Sn2NdLi (Cmcm)
functional: r²SCAN
mean Li Bader volume: 3.3 Å³
mean Nd Bader volume: 23.9 Å³
mean Sn Bader volume: 35.0 Å³